Ga-doped Si3Ge (P-4m2, 1.5×10²¹ cm⁻³, 12.5% of Ge sites substituted) (ordered alloy, neutral dopants in a periodic supercell, undoped r2SCAN lattice parameters, without SOC) was studied in r2SCAN (remark: not checked against measurements), where its EV − EF equals 0.410 eV and its conduction band edge energy measured from the Fermi level equals 0.900 eV.
Within HSE06 on r²SCAN geometries, InAs (F-43m) with Ge on 3.7% of the As sites (6.6×10²⁰ cm⁻³) (periodic array of neutral dopants, at the undoped r2SCAN+rVV10 lattice, no spin-orbit coupling) (remark: not checked against measurements) is found to have a Fermi level penetration into the valence band (rigid bands of the pure host, same hole density) of 0.212 eV and a Fermi-level DOS of the undoped crystal in the rigid-band approximation (RBA) at the same hole density p of 4.8e+21 per eV per cm³.
Within HSE06 on r²SCAN+rVV10 geometries, arsenic-doped 2H-MoSe2 (P63/mmc) at a doping concentration of 2.0×10²¹ cm⁻³ (6.25% of Se sites) (bulk layered material, ordered neutral dopants, lattice constants fixed at pristine r2SCAN+rVV10 values, SOC neglected) (remark: not checked against measurements) is found to have a Fermi level penetration into the valence band (rigid bands of the pure host, same hole density) of 0.461 eV and a Fermi-level DOS of the undoped crystal in the rigid-band approximation (RBA) at the same hole density p of 1.3e+22 per eV per cm³.
Within r2SCAN, Mg-doped InAs (F-43m, 5.6×10²⁰ cm⁻³, 3.12% of In sites substituted) (regular array of uncharged dopant atoms, r2SCAN+rVV10-optimized cell of the undoped host, spin-orbit effects omitted) (remark: not checked against measurements) is found to have a Fermi level penetration into the valence band (rigid bands of the pure host, same hole density) of 0.182 eV and a Fermi-level DOS of the undoped crystal in the rigid-band approximation (RBA) at the same hole density p of 4.7e+21 per eV per cm³.
hexagonal 2H-MoS2 (P63/mmc) with S sites 2.08% occupied by P (7.7×10²⁰ dopants/cm³) (bulk layered material, ordered neutral dopants, lattice constants fixed at pristine r2SCAN+rVV10 values, SOC neglected) was studied in LAK on r²SCAN+rVV10 geometries (remark: not checked against measurements), where its EV − EF equals 0.360 eV and its conduction band edge energy measured from the Fermi level equals 1.363 eV.
Within r2SCAN, Tl-doped Si (Fd-3m, 3.12 at.% substitutional Tl, 1.5×10²¹ cm⁻³) (periodic array of neutral dopants, at the undoped r2SCAN lattice, no spin-orbit coupling) (remark: not checked against measurements) is found to have an E_VBM − EF of the pure host at equal hole concentration with a homogeneous compensating background charge of 0.394 eV.
cubic SiC (3C, F-43m) with 3.7% of the silicon atoms replaced by gallium (1.8×10²¹ cm⁻³) (neutral dopants arranged periodically, fixed undoped r2SCAN cell, without spin-orbit interaction) was studied in TASK on r²SCAN geometries (remark: not checked against measurements), where its E_VBM − EF of the pure host at equal hole concentration with a homogeneous compensating background charge equals 0.187 eV.
boron-doped silicon (Fd-3m) with a substitutional dopant concentration of 3.9×10²⁰ cm⁻³ (0.781 at.%) (neutral dopants arranged periodically, fixed undoped r2SCAN cell, without spin-orbit interaction) was studied in TASK on r²SCAN geometries (remark: not checked against measurements), where its EV − EF equals 0.186 eV and its conduction band edge energy measured from the Fermi level equals 1.197 eV.
Within r2SCAN, InAs:Be (F-43m, [Be] = 1.1×10²¹ cm⁻³, 6.25% of the In sublattice) (regular array of uncharged dopant atoms, r2SCAN+rVV10-optimized cell of the undoped host, spin-orbit effects omitted) (remark: not checked against measurements) is found to have an EV − EF of 0.270 eV and a conduction band edge energy measured from the Fermi level of 0.470 eV.
Within r2SCAN, B-doped SiGe (F-43m, 8.7×10²⁰ cm⁻³, 3.7% of Si sites substituted) (ordered alloy, neutral dopants in a periodic supercell, undoped r2SCAN lattice parameters, without SOC) (remark: not checked against measurements) is found to have an E_VBM − EF of the pure host at equal hole concentration with a homogeneous compensating background charge of 0.328 eV.
Ge (Fd-3m) with B on 3.12% of the Ge sites (1.4×10²¹ cm⁻³) (periodic array of neutral dopants, at the undoped r2SCAN lattice, no spin-orbit coupling, conduction band edge taken at L) was studied in LAK on r²SCAN geometries (remark: not checked against measurements), where its E_VBM − EF of the pure host at equal hole concentration with a homogeneous compensating background charge equals 0.484 eV.
cubic SiC (3C, F-43m) with 6.25% of the silicon atoms replaced by boron (3.0×10²¹ cm⁻³) (neutral dopants arranged periodically, fixed undoped r2SCAN cell, without spin-orbit interaction) was studied in HSE06 on r²SCAN geometries (remark: not checked against measurements), where its EV − EF equals 0.287 eV and its conduction band edge energy measured from the Fermi level equals 2.421 eV.